Q: What does RPBE-D3(0) on r²SCAN+rVV10 geometries give for one Se atom on free-standing monolayer h-BN, four-atom hole around one B (that B and its three neighbours removed) (remark: r2SCAN+rVV10 missed the one such barrier measured; bonds of the sheet break open; partly strain, at r2SCAN+rVV10's lattice constant)?
A: The E(TS) − E(sheet) − E(free atom) for passage through the sheet is -2.51 eV and the ΔE$_{TS}$ (permeation, pristine-sheet adatom reference) is -2.10 eV.

Task: estimate the r²SCAN+rVV10 result for one S atom on free-standing monolayer h-BN with a Stone-Wales defect (the relaxed defect's two sides differ, and one is called the upper) (remark: r2SCAN+rVV10 missed the one such barrier measured; bonds of the sheet break open; new bonds form within the sheet; leaves out a step that changes one of the sheet's bonds; the atom heals the defect).
Answer: E(TS) − E(sheet) − E(free atom) for passage through the sheet -2.14 eV and ΔE$_{TS}$ (permeation, pristine-sheet adatom reference) -1.39 eV

Task: estimate the r²SCAN+rVV10 result for one Sr atom on a free-standing InSe monolayer missing one Se atom from its upper face (remark: this method missed its lab check).
Answer: saddle-point energy for passing through, measured from the free-atom limit -1.93 eV, ΔE$_{TS}$ for passing through the sheet (ref. bulk Sr) 0.05 eV and energy at the through-sheet saddle point with respect to an adatom on the defect-free sheet -0.47 eV

Task: estimate the RPBE on r²SCAN+rVV10 geometries result for an isolated Cr atom on suspended defect-free single-layer 2H-WSe$_{2}$, strained 6% biaxially in tension (remark: the same calculation in r2SCAN+rVV10 missed its lab check; the top is a crossing of two electronic states).
Answer: saddle-point energy for passing through, measured from the free-atom limit -0.02 eV

Q: What does r²SCAN+rVV10 give for O/1H-WSe$_{2}$ (one O atom, free-standing monolayer, one top-side V_Se) (remark: r2SCAN+rVV10 missed the one such barrier measured; the highest hop lies on one face, not in the crossing)?
A: The E(TS) − E(sheet) − E(free atom) for passage through the sheet is -0.88 eV, the E$_{TS}$ for penetration relative to ½ O$_{2}$ is 1.93 eV and the ΔE$_{TS}$ (permeation, pristine-sheet adatom reference) is 1.50 eV.

Q: What does RPBE on r²SCAN+rVV10 geometries give for one Re atom on free-standing single-layer h-BN with a tetravacancy (one N and its three neighbours) having 6 H-terminated rim atoms, one H each (remark: the same calculation in r2SCAN+rVV10 missed its lab check)?
A: The saddle-point energy for passing through, measured from the free-atom limit is 1.72 eV and the energy at the through-sheet saddle point with respect to an adatom on the defect-free sheet is 1.55 eV.

Q: What does rev-vdW-DF2 on r²SCAN+rVV10 geometries give for 1T-TiS$_{2}$ monolayer, free-standing, with one top-side S point vacancy and one Sc atom (remark: the same calculation in r2SCAN+rVV10 missed its lab check)?
A: The saddle-point energy for passing through, measured from the free-atom limit is -3.93 eV and the energy at the through-sheet saddle point with respect to an adatom on the defect-free sheet is 2.17 eV.

Task: estimate the rev-vdW-DF2 on r²SCAN+rVV10 geometries result for Hf/1H-MoSe$_{2}$ free-standing monolayer with a four-Se vacancy cluster made of two adjacent empty columns (one Hf atom) (remark: the same calculation in r2SCAN+rVV10 missed its lab check).
Answer: saddle-point energy for passing through, measured from the free-atom limit -5.66 eV and energy at the through-sheet saddle point with respect to an adatom on the defect-free sheet -3.56 eV

Task: estimate the RPBE-D3(0) on r²SCAN+rVV10 geometries result for one C guest atom on suspended monolayer graphene with a V$_{2}$ vacancy in which the 4 rim carbons are replaced by N (remark: r2SCAN+rVV10 missed the one such barrier measured; changing places with one of the sheet's atoms may be far easier; partly strain, at r2SCAN+rVV10's lattice constant).
Answer: E(TS) − E(sheet) − E(free atom) for passage through the sheet -5.04 eV and ΔE$_{TS}$ (permeation, pristine-sheet adatom reference) -3.91 eV

Task: estimate the rev-vdW-DF2 on r²SCAN+rVV10 geometries result for an isolated Si atom on suspended monolayer h-BN with one B monovacancy (remark: r2SCAN+rVV10 missed the one such barrier measured; partly strain, at r2SCAN+rVV10's lattice constant).
Answer: E(TS) − E(sheet) − E(free atom) for passage through the sheet -9.53 eV and ΔE$_{TS}$ (permeation, pristine-sheet adatom reference) -8.75 eV

Q: What does r²SCAN+rVV10 give for a single F atom with free-standing divacancy-containing graphene (remark: not checked against measurements; roughly relaxed, and needn't be a minimum or a saddle)?
A: The E$_{rel}$ at the neck of the widest channel, free-atom reference is -0.43 eV.

Task: estimate the RPBE on r²SCAN+rVV10 geometries result for 1T-SnS$_{2}$ monolayer, free-standing, with one top-side S point vacancy and one Ca atom (remark: the same calculation in r2SCAN+rVV10 missed its lab check).
Answer: saddle-point energy for passing through, measured from the free-atom limit -2.87 eV and energy at the through-sheet saddle point with respect to an adatom on the defect-free sheet 0.42 eV

Task: estimate the r²SCAN+rVV10 result for an isolated Pt atom on suspended defect-free single-layer 2H-WSe$_{2}$, strained 4% biaxially in tension (remark: this method missed its lab check; the top is a crossing of two electronic states).
Answer: saddle-point energy for passing through, measured from the free-atom limit -2.04 eV and ΔE$_{TS}$ for passing through the sheet (ref. bulk Pt) 4.07 eV

Q: What does r²SCAN+rVV10 give for 1T-HfSe$_{2}$ monolayer, free-standing, with one top-side Se point vacancy and one Cs atom (remark: this method missed its lab check; may not be converged)?
A: The saddle-point energy for passing through, measured from the free-atom limit is 3.16 eV, the ΔE$_{TS}$ for passing through the sheet (ref. bulk Cs) is 3.94 eV and the energy at the through-sheet saddle point with respect to an adatom on the defect-free sheet is 6.04 eV.